First-principles data

With PBEsol, we obtain for Zn2GaAl2 (space group I4/mmm) (remark: without LO-TO splitting) a top zone-centre optical mode of 325 cm-1.